Calculated properties

At the RPBE level, cubic AlNi in Pm-3m, #221 (uniaxial tension along [100] superimposed on a constant hydrostatic tensile stress of 2 GPa, other stress components relaxed, stress and strain relative to the hydrostatic state) (remark: not checked against measurements; in r2SCAN an instability sets in before the peak) shows an ideal strength in tension (first peak of the true stress vs. strain curve) of 33.6 GPa and an engineering strain at the peak of the tensile stress–strain curve of 57.5 %.
At the r²SCAN level, CuZn in Pm-3m (in tension along [100], other stresses relaxed) (remark: this method missed its lab check; so low a stress is rough, and there may be a later peak) shows an ideal strength in tension (first peak of the true stress vs. strain curve) of 0.86 GPa and a theoretical strength as a fraction of the modulus of elasticity E of 0.036.
According to r²SCAN, hexagonal ZnO in P6_3mc, #186 (wurtzite-type, uniaxial tensile stress ∥ [2-1-10] added to a fixed isotropic tension of 2 GPa, cell otherwise relaxed, stress and strain taken from the prestressed state) (remark: not checked against measurements) has an ideal strength in tension (first peak of the true stress vs. strain curve) of 17.3 GPa and an engineering strain at the peak of the tensile stress–strain curve of 18.2 %.
According to r²SCAN, an ordered alloy with La substituting for 1 of 16 Cu atoms in Cu in Fm-3m, #225 (neutral Im-3m Cu15La cell, [110] uniaxial tensile loading, all other stresses relaxed to zero) (remark: not checked against measurements; so low a stress is rough, and there may be a later peak; earlier instabilities weren't tested) has an ideal strength in tension (first peak of the true stress vs. strain curve) of 1.49 GPa, an engineering strain at the peak of the tensile stress–strain curve of 4.4 % and a change in ideal tensile strength relative to the pure host of -72.6 %.
At the GGA-PBEsol level, a perfect crystal of C11b MoSi2 (uniaxial tension normal to (101) at 0 K, lateral lattice fixed, no shear, minimal cell (slip suppressed)) (remark: not checked against measurements) shows a highest normal stress reached in ideal tensile deformation of 42.7 GPa.
At the GGA-PBEsol level, cubic Ru in Fm-3m, #225 (constant hydrostatic P = 8 GPa, tension ∥ [111], other σij relaxed, σ and ε referenced to the state under P alone) (remark: not checked against measurements; in r2SCAN an instability sets in before the peak) shows an ideal strength in tension (first peak of the true stress vs. strain curve) of 61.3 GPa and an engineering strain at the peak of the tensile stress–strain curve of 20 %.
According to RPBE, cubic NaCl in Fm-3m, #225 (under [100] uniaxial tensile stress) (remark: the same calculation in r2SCAN missed its lab check; in r2SCAN an instability sets in before the peak) has an ideal strength in tension (first peak of the true stress vs. strain curve) of 1.62 GPa.
At the GGA-PBEsol level, an ordered alloy with Hf on 1 of 16 Mo sites in Mo in Im-3m (neutral Mo15Hf cell of symmetry Pm-3m, in tension along [100], other stresses relaxed) (remark: not checked against measurements; earlier instabilities weren't tested) shows an ideal strength in tension (first peak of the true stress vs. strain curve) of 28.1 GPa, an engineering strain at the peak of the tensile stress–strain curve of 12.5 % and a change in ideal tensile strength relative to the pure host of -6.6 %.